Simulation summary

Calculations on the reaction SiH3SiH2SiH2* → SiH3SiH2* + SiH2* on Si/Ti-terminated Ti5Si3(0001) with rev-vdW-DF2 (remark: not checked against measurements; the program warned about an electronic state; an adsorbate has partly split) yield a reaction energy (each species adsorbed separately) of -0.80 eV.
Calculations on cobalt atom in place of aluminum at the Σ5 [001](310) symmetric tilt grain boundary in L12 Al3Sc (substituting on the most compressed Al site, one solute atom per 1.06 nm²) with DFT-r2SCAN (remark: not checked against measurements) yield a segregation energy from a substitutional site in bulk Al3Sc (negative if bound) of -0.58 eV.
With rev-vdW-DF2 on r2SCAN+rVV10 geometries, we obtain for one V atom on free-standing monolayer 1H-MoS2 with Re in place of one Mo (remark: the same calculation in r2SCAN+rVV10 missed its lab check; a lower state that displaces an atom of the sheet isn't counted) a binding energy (at its deepest site, against the free atom, positive if bound) of 3.90 eV and an energy relative to an adatom on the pristine sheet (at its deepest site) of -1.24 eV.
Calculations on the etch step (*Si)CH3 + H(g) → *Si• + CH4(g) (H• breaking the last C-Si back bond, from the C side; once the site has reacted with 2 H2) on 4H-SiC(000-1) with a single hydrogen atom chemisorbed on each first-layer C atom (0.98 nm² cell) with HSE06-D3(BJ)//r2SCAN+rVV10 (remark: not checked against measurements; may include the relief of strain in an etched pit; on the hexagonally stacked one of this polytype's two terraces) yield a reaction energy (from the separated reactants to the separated products) of -2.50 eV, a reaction energy (from the separated reactants to the adsorbed products, before desorption) of -2.69 eV and a desorption energy of the gaseous product of 0.20 eV.
Calculations on Zn-site Sn (SnZn) in ordered Mg0.125Zn0.875Se (space group F-43m, no. 216) (an ordered alloy, on the 4b site with 4 Se neighbours at a mean 2.47 Å) with G0W0@r2SCAN + r2SCAN relaxation energies (remark: the host's gap may be too narrow; not converged with the cell's size; not checked against measurements) yield a transition level above valence band (+2/+1) of 1.34 eV and a transition level above valence band (+1/0) of 1.69 eV.
With BEEF-vdW on rescaled rev-vdW-DF2 geometries, we obtain for outward diffusion of H at the Al/Ru-terminated RuAl(110) surface (1.3 H atoms/nm², from its most stable site 2.15 to 4.3 Å deep to that up to 2.15 Å deep) (remark: not checked against measurements) an overall barrier (without zero-point energy) of 0.21 eV.
Calculations on an O atom (bonded to 4 In; 2.80 Å from the defect) at interstitial H (charge +1; as a hydroxyl; nearest metals Zn at 2.4 Å, In at 2.6 Å, In at 2.7 Å, In at 2.8 Å and Zn at 2.8 Å) in amorphous In-Zn oxide (In:Zn = 5:1) with DFT-r2SCAN (remark: not checked against measurements; a learned potential made the glass; without the cell's charged background, about 0.2 eV higher per unit of positive charge; with the core hole its sign may differ) yield an initial-state O 1s binding-energy shift (relative to its element's mean in the defect-free film) of 0.05 eV and an initial-state O 1s binding-energy shift (relative to the same atom without the defect) of 0.02 eV.
Calculations on monoclinic (P21/c) ZrO2 with Ho on 6.25% of the cation sites and compensating vacancies on 1.56% of the O sites (stress-free, one quasi-random Zr30Ho2O63 cell) with HSE06 on r2SCAN+rVV10 geometries (remark: not checked against measurements) yield an energy relative to the polar Pca21 phase of -57.0 meV per formula unit.